r2SCAN+rVV10//rev-vdW-DF2 predicts that the reaction Ru(C2H5)Cp(CO)2(g) + 2 CH3CH(CH3)OH(g) → Ru(s) + 2 CH3C(CH2)OH(g) + 7/2 C2H4(g) + 2 CO(g) (remark: this method missed its lab check, putting depositions too far uphill) has an electronic reaction energy of 5.46 eV, a reaction free energy with each gas at 1 bar (200 °C) of 1.65 eV, a reaction free energy with each gas at 1 bar (300 °C) of 0.94 eV and a reaction free energy with each gas at 1 bar (400 °C) of 0.24 eV.